Computed values

Task: estimate the PBEsol result for Ag4 Cu1 La8 Mg2 Zn1 [P2/m] (remark: doubtful: the cell and its end members may not have kept one structure).
Answer: ΔH_mix relative to MgLa4Ag2Zn (R-3m) and MgLa4Ag2Cu (R-3m) -2.656 meV/atom

Q: What does optB88-vdW give for SnGe6Si [I-4]?
A: The computed HOMO-LUMO gap is 0.000 eV.